First-principles data

compound	case	method	remark	result
bare W(110)	trichloro(cyclopentadienyl)hafnium adsorbed on a full inhibitor layer of butanethiol (bound by BuSH → C4H9* + S* + ½ H2; 2.7 per nm²), 1.48 nm² cell	transition-state theory on rev-vdW-DF2//r2SCAN+rVV10	not checked against measurements; with estimated vibrations	activation energy of non-dissociative desorption at 250 °C (Arrhenius) 0.56 eV; 150 °C rate constant for desorption as the intact molecule, as log10(k/s⁻¹) 11.0; 250 °C rate constant for desorption as the intact molecule, as log10(k/s⁻¹) 12.3
gaseous HfCp(OH)⁻	doublet, anion of: (cyclopentadienyl)(hydroxo)hafnium	ωB97X-D3(BJ)	-	ZPVE 2.560 eV
gaseous RuMeCl	name: chloro(methyl)ruthenium	B2GP-PLYP-D3(BJ)//ωB97X-D3(BJ)	a ground state's spin is unsure	electronic energy difference (triplet minus quintet) 0.12 eV
free-standing (100) slab of monoclinic (P21/c) ZrO₂ with 6 cation layers	2×1 cell, bare	HSE06 on r2SCAN+rVV10 geometries	this method missed its lab check; the k-mesh can miss a band edge	mean bulk-based ionization potential (IP) of the top and bottom surfaces 8.52 eV
amorphous In-Ga-Zn oxide (In:Ga:Zn = 1:3:2)	Zn atom (bonded to 3 O and 1 H; to 4 O without the defect; 1.93 Å from the defect) at an O vacancy holding two H (charge +2; as one H on metal and a hydroxyl; the missing O was bonded to 1 In, 1 Ga and 2 Zn; nearest metals Ga at 1.7 Å, Zn at 2.1 Å, Zn at 2.3 Å, In at 2.8 Å and Ga at 3.5 Å)	HSE06 on r2SCAN geometries	such values missed their lab check; a learned potential made the glass	⁶⁷Zn NQCC (C_Q) 41.2 MHz
amorphous InGaZnO₄ surface with 6.9 OH groups per square nanometer	reaction OH* + N2H4 → NHNH2* + H2O (surface group's replacement), 1.16 nm² cell	r2SCAN+rVV10	one patch of a glass that a learned potential made	ZPE(TS) − ZPE(adsorbed reactants) -0.15 eV; ZPE correction to the TS energy (relative to separated reactants) -0.03 eV; ΔZPE of adsorption prior to reaction 0.11 eV; ZPE(separated products) − ZPE(separated reactants) -0.03 eV
gaseous CF3CO	name: trifluoroacetyl radical	binary-encounter-Bethe (BEB) theory on Hartree-Fock orbitals with an ωB97M-V threshold	not checked against measurements	total electron-impact ionization cross section at 70 eV 6.04 Å²; total electron-impact ionization cross section at 100 eV 6.60 Å²; total electron-impact ionization cross section at 200 eV 6.15 Å²; total electron-impact ionization cross section at 500 eV 4.11 Å²; total electron-impact ionization cross section at 1000 eV 2.63 Å²
bare copper(111)	reaction MoCl5 → MoCl4* + Cl* at a full inhibitor layer of acetic acid (bound by AcOH → C2H3O2* + ½ H2; 6.7 per nm²), less one molecule per cell,, 1.48 nm² cell, gas at 10 Pa	transition-state theory on r2SCAN+rVV10	not checked against measurements; from a constrained structure, not a true saddle; the adsorbed precursor is ionized, so this holds only at about one per cell; the inhibitors move aside, over an unknown barrier; the product can fall back, so it assumes a further step that takes 1 s; the top may be a constrained point on the way into the layer; with estimated vibrations	log10 of the site-normalized net reaction rate in s⁻¹ at 250 °C, with competing channels neglected 4.1; log10 of the site-normalized net reaction rate in s⁻¹ at 400 °C, with competing channels neglected 4.1; log10 of the site-normalized net reaction rate in s⁻¹ at 550 °C, with competing channels neglected 3.0